First-principles data

Calculations on K2Be2Si3O9 (P21/c) with DFT-r2SCAN yield a dE_g/dP of 61.3 meV/GPa, a calculated dE_g/d ln V of -4.79 eV, a calculated change in the smallest direct energy gap per unit volumetric strain of -4.63 eV and a K of 78.2 GPa.
With DFT-r2SCAN, we obtain for Ba5NbN5 (Pbcm) a dE_g/dP of 5.3 meV/GPa, a calculated dE_g/d ln V of -0.35 eV, a calculated change in the smallest direct energy gap per unit volumetric strain of -1.03 eV and a K of 66.3 GPa.
With r²SCAN+rVV10, we obtain for C13H9CdNO4 (C2/c) a dE_g/dP of -82.7 meV/GPa, a calculated dE_g/d ln V of 0.95 eV, a calculated change in the smallest direct energy gap per unit volumetric strain of 0.77 eV and a K of 11.4 GPa.
Calculations on LuBiO3 (Pnma) with DFT-r2SCAN yield a dE_g/dP of 7.2 meV/GPa, a calculated dE_g/d ln V of -0.98 eV, a calculated change in the smallest direct energy gap per unit volumetric strain of -0.98 eV and a K of 136 GPa.
Calculations on SnGe2Se6 (C2/c) with r²SCAN+rVV10 yield a dE_g/dP of -56.3 meV/GPa, a calculated dE_g/d ln V of 1.26 eV, a calculated change in the smallest direct energy gap per unit volumetric strain of 1.28 eV and a K of 22.4 GPa.
Calculations on BaCoRuO6 (P312) with r²SCAN+U yield a dE_g/dP of -7.0 meV/GPa, a calculated dE_g/d ln V of 0.65 eV, a calculated change in the smallest direct energy gap per unit volumetric strain of -0.24 eV, a logarithmic volume derivative of the magnetic moment of 0.14 and a K of 93.0 GPa.
Calculations on CaC2O4 (Pmna) with DFT-r2SCAN yield a dE_g/dP of -14.7 meV/GPa, a calculated dE_g/d ln V of 0.76 eV, a calculated change in the smallest direct energy gap per unit volumetric strain of 0.73 eV and a K of 51.3 GPa.
Calculations on FeVF6 (R-3) with r²SCAN+U yield a dE_g/dP of 25.1 meV/GPa, a calculated dE_g/d ln V of -0.63 eV, a calculated change in the smallest direct energy gap per unit volumetric strain of -0.19 eV, a logarithmic volume derivative of the magnetic moment of -0.02 and a K of 24.9 GPa.
Calculations on La4Al6O15 (C2/c) with DFT-r2SCAN yield a dE_g/dP of 60.5 meV/GPa, a calculated dE_g/d ln V of -5.03 eV, a calculated change in the smallest direct energy gap per unit volumetric strain of -4.24 eV and a K of 83.2 GPa.
With r²SCAN+rVV10, we obtain for MgZnTe2 (R3m) a dE_g/dP of 80.7 meV/GPa, a calculated dE_g/d ln V of -3.56 eV, a calculated change in the smallest direct energy gap per unit volumetric strain of -3.56 eV and a K of 44.2 GPa.
Calculations on Mg2TaVO6 (R3) with r²SCAN+U yield a dE_g/dP of -5.5 meV/GPa, a calculated dE_g/d ln V of 1.03 eV, a calculated change in the smallest direct energy gap per unit volumetric strain of 0.91 eV, a logarithmic volume derivative of the magnetic moment of 0.14 and a K of 189 GPa.
Calculations on Ba2CaC6O6N6 (R-3) with DFT-r2SCAN yield a dE_g/dP of 0.3 meV/GPa, a calculated dE_g/d ln V of -0.02 eV, a calculated change in the smallest direct energy gap per unit volumetric strain of 0.00 eV and a K of 49.4 GPa.
With r²SCAN+rVV10, we obtain for C14H12CuN2O8S2 (P-1) a dE_g/dP of -50.7 meV/GPa, a calculated dE_g/d ln V of 0.77 eV, a calculated change in the smallest direct energy gap per unit volumetric strain of 0.70 eV and a K of 15.1 GPa.
Calculations on CsPb(CO3)F (P-6m2) with DFT-r2SCAN yield a dE_g/dP of -12.2 meV/GPa, a calculated dE_g/d ln V of 0.60 eV and a K of 49.4 GPa.
Calculations on CrOF (P21/c) with r²SCAN+U yield a dE_g/dP of 12.2 meV/GPa, a calculated dE_g/d ln V of -1.98 eV, a calculated change in the smallest direct energy gap per unit volumetric strain of -2.00 eV, a logarithmic volume derivative of the magnetic moment of 0.16 and a K of 163 GPa.
Calculations on NiTiTaO6 (P42nm) with r²SCAN+U yield a dE_g/dP of 25.9 meV/GPa, a calculated dE_g/d ln V of -5.26 eV, a calculated change in the smallest direct energy gap per unit volumetric strain of -5.20 eV, a logarithmic volume derivative of the magnetic moment of 2.14 and a K of 203 GPa.